compound, method, remark, result
amorphous Sb17Ge9Se64Te10, r2SCAN+rVV10, a learned potential made the glass, electronic dielectric constant 9.99; static relative permittivity 21.8
a-(ZrO₂)₀.₇₃₄(Al₂O₃)₀.₂₆₆, r2SCAN+rVV10, a learned potential made the glass, average Z*(Al) 2.96 e; average Z*(O) -2.31 e; average Z*(Zr) 5.01 e
a-(SiO₂)₀.₆₈(MgO)₀.₃₂, r2SCAN+rVV10, a learned potential made the glass, density d 2.53 g/cm³
amorphous Zr76Si15Sr9 oxide, r2SCAN+rVV10, a learned potential made the glass; this method failed its lab check; its conductivities tend to be low, κ at 300 K in the Allen-Feldman model 0.922 W/mK; thermal diffusivity D at T = 300 K 0.386 mm²/s
a-Ni₆₀W₉Si₉N₂₂ (at.%), r2SCAN, a learned potential made the glass, density d 8.63 g/cm³
a-Ge₄₄As₆Te₅₀ (at.%), r2SCAN+rVV10, a learned potential made the glass, specific heat capacity in the harmonic approximation at 500 K 0.246 J g⁻¹ K⁻¹; specific heat capacity in the harmonic approximation at 600 K 0.247 J g⁻¹ K⁻¹
amorphous Hf84Mg16 oxide, r2SCAN+rVV10, a learned potential made the glass, specific heat capacity in the harmonic approximation at 500 K 0.345 J g⁻¹ K⁻¹; specific heat capacity in the harmonic approximation at 600 K 0.357 J g⁻¹ K⁻¹
amorphous Si78La16B6 oxynitride with 44% N, r2SCAN+rVV10, a learned potential made the glass, average Z*(B) 2.08 e; average Z*(La) 3.91 e; average Z*(N) -2.30 e; average Z*(O) -1.96 e; average Z*(Si) 3.24 e